According to r²SCAN+rVV10 with HSE06 band edges, monolayer MoSe2 on Ta(111) (remark: this method failed a lab check: a barrier's change between two contacts, against spectra) has an electron barrier of 0.726 eV and a hole barrier of 1.08 eV. At the r²SCAN+rVV10 level, the Fm-3m Al(110)/Pm-3m SrTl(110) interface shows a work of separation of 1.77 J/m², a shortest distance across of 2.88 Å and a contact potential of 1.13 eV. At the r²SCAN+rVV10 with HSE06 band edges level, R-3m CuCrO2(1-102) covered by Pnma SrSnO3(010) shows a valence offset (film less substrate) of -1.89 eV and a conduction offset (film less substrate) of -1.58 eV. According to r²SCAN+rVV10, the I4/mmm Sr3Ti2O7(001)/P6_3/mmc Al5C3N(0001) interface has a work of separation of 1.17 J/m², a shortest distance across of 1.91 Å and an interface dipole of -2.34 eV. According to r²SCAN+rVV10, the Pm-3n Nb3Au(100)/Pm-3m FeNi3(100) interface has a work of separation of 4.71 J/m², a shortest distance across of 2.48 Å and a contact potential of -0.10 eV. At the r²SCAN+rVV10 level, P21/c La2Si2O7(001) on P42/mnm TiO2(101) shows a work of separation of 1.65 J/m², a shortest distance across of 1.95 Å and an interface dipole of -1.03 eV. At the HSE06 with spin–orbit coupling level, GaAs0.1875Sb0.8125/In0.1875Al0.8125Sb on GaSb(110) shows an electron barrier from the first layer into the second of 0.677 eV, a hole barrier from the first layer into the second of 0.198 eV, a theoretical first layer's gap of 0.312 eV and a theoretical second layer's gap of 1.187 eV. At the DFT-r2SCAN level, the Al2O3/In interface (remark: a learned potential made the glass) shows a work function of the parted electrode of 3.884 eV and a unrelaxed work of separation of 0.400 J/m². According to r²SCAN+rVV10, I4/mmm WSi2(110) on Pm-3m SrTiO3(110) has a shortest distance across of 1.75 Å and an interface dipole of 0.29 eV. At the r²SCAN+rVV10 with HSE06 band edges level, a bilayer with antimonene on top of HfS2 (remark: unreliable, as it has next to no gap) shows an electron barrier from the lower sheet into the upper of 1.281 eV. According to r²SCAN+rVV10, the Fm-3m PaN(110)/P6_3/mmc RhTe(10-10) interface has a work of separation of 1.96 J/m², a shortest distance across of 2.28 Å and a contact potential of -1.97 eV. At the r²SCAN+rVV10 level, the P2_1/c HfO2(10-1)/R-3m MgCN2(01-12) interface shows a work of separation of 1.53 J/m², a shortest distance across of 1.94 Å and an interface dipole of 0.73 eV.